Computed values

DFT-PBEsol run on Sr₄Ru₂CoNiSi₄ in I4̄2m, No. 121 finished: volume per atom = 23 Å³/atom
hybrid DFT (HSE06) run on TaNbMoCr in F4̄3m, No. 216 finished: N(E) within ~0.2 eV of EF = 0.629 states/eV per atom, average Fermi velocity = 7.072 10⁵ m/s
hybrid DFT (HSE06) run on Ba2GeBi2 in C2/m, (010) surface, 6.9 Å film finished: calculated direct gap Eg,dir = 0.555 eV
DFT (r2SCAN) run on TaRu₂Fe in Fm3̄m, No. 225 finished: N(E) within ~0.2 eV of EF = 0.301 states/eV per atom, average Fermi velocity = 4.801 10⁵ m/s, spin polarization around the Fermi energy = -26.51 %, largest local spin magnetic moment μ_spin = 3.427 μ_B
hybrid DFT (HSE06) run on K₂CdSnS₄(100) in I4̄2m, No. 121, thickness t = 15.4 Å finished: calculated E_gap = 3.4 eV [measured: bulk K2CdSnS4 (monoclinic): band gap = 2.2 eV]
DFT-PBEsol run on Sc₆As₂Te₃Se in P1̄, No. 2, substitutional iodine on the tellurium site (site 1 of 2), 1/9 substitution finished: N(E) within ~0.4 eV of EF = 0.502 states/eV per atom
r²SCAN-L run on Ti5GeSi2 in Fmmm, As substituting for Si, 1 in 8 (remark: doubtful: it includes the strain energy of another functional's geometry) finished: substitution energy E_sub = -0.4 eV
hybrid DFT (HSE06) run on CsRbPtC₂(112̄0) in P3m1, No. 156, thickness t = 11.0 Å finished: specific surface energy = 0.3 J/m²
PET-OMat-S (machine-learned potential) run on MnFeCo₃PtNi₂ in P2/m, No. 10 finished: Hill-averaged shear modulus GH = 81.11 GPa, modulus of elasticity (Hill average) = 211.0 GPa, Γ-point frequency of the computational cell's topmost phonon branch = 271.1 1/cm, mixing enthalpy with respect to Cmmm Fe₂Co₃PtNi₂ and Cmmm Mn₂Co₃PtNi₂ = -3.600 meV/atom, polycrystalline Poisson's ratio ν (Hill average) = 0.301, longitudinal wave speed cL in a polycrystal = 5.199 km s⁻¹
PET-OMat-S (machine-learned potential) run on hP12-tungsten diboride in P6₃/mmc, No. 194, substitutional cobalt on the tungsten site, 1/16 substitution finished: substitution energy E_sub = 0.9 eV
DFT (r2SCAN) run on Cd₆S₅Se in P2/m, No. 10, neutral interstitial cadmium, relative to the pure elements, supercell of 48 atoms finished: E_f = 1.9 eV
DFT-PBEsol run on Ta₃WCo₈ in P3m1, No. 156, neutral tantalum vacancy (next to 12 Co and 4 Ta), relative to the pure elements, supercell of 36 atoms finished: E_f = 3.0 eV
r²SCAN+D3(BJ)-ATM run on ZrGeSiN₄ in I2₁2₁2₁, No. 24, neutral nitrogen vacancy (4-fold site), 28-atom host supercell finished: total magnetic moment per cell = 1 μ_B, largest local spin magnetic moment μ_spin = 0.072 μ_B
r²SCAN+D3(BJ) run on K₂TaNbO₆ in Imm2, No. 44, neutral oxygen vacancy (site 2 of 3), 30-atom host supercell (remark: doubtful: the moment doesn't fit the electron count, so bands are partly filled on this k-mesh) finished: total magnetic moment per cell = 1.06 μ_B, largest local spin magnetic moment μ_spin = 0.121 μ_B
hybrid DFT (HSE06) run on Ga₃AlN₂P₂ in P1, No. 1, neutral gallium-on-phosphorus antisite (site 2 of 4), 32-atom host supercell finished: calculated ε(lowest unoccupied) − ε(highest occupied) = 0.000 eV
DFT-PBEsol run on BaMg₂P₂O₈ in P3̄, No. 147 finished: Hill-averaged shear modulus GH = 24.72 GPa, modulus of elasticity (Hill average) = 66.68 GPa, c11 = 113.5 GPa, c12 = 57.60 GPa, c13 = 54.41 GPa, c33 = 103.3 GPa